Calculated properties

We ran EAM (force field) on Ag2AuCu5 (Immm) and found that its transverse speed of sound in a polycrystal is 1.533 km/s and its elastic Debye temperature is 213.6 K.